[r²SCAN] near-interfacial V_O defect with one H atom added, a-La2O3 on a-SiO2, distance from interface 1 into the amorphous SiO2: 0.3 Å (remark: one site in one model; a metastable level in HSE06; includes a wider rearrangement of the stack; its depth differs with its charge; the same calculation in HSE06 missed its lab check): transition level above valence band of amorphous La2O3 (0/-1) = 2.83 eV
[HSE06] near-interfacial V_O in an amorphous La2O3/HfO2 bilayer, both layers amorphous, at a depth of 4.9 Å in amorphous La2O3 from interface 1, 4-fold coordinated by La (remark: one site in one model; the defect moves or rebonds away from this site; not converged with the cell's size; a lower structure may be missing; this method missed its lab check): transition level above valence band of amorphous La2O3 (+2/+1) = 3.69 eV, transition level below conduction band of amorphous La2O3 (+2/+1) = 1.03 eV, transition level above valence band of amorphous HfO2 (+2/+1) = 4.40 eV, transition level below conduction band of amorphous HfO2 (+2/+1) = 1.15 eV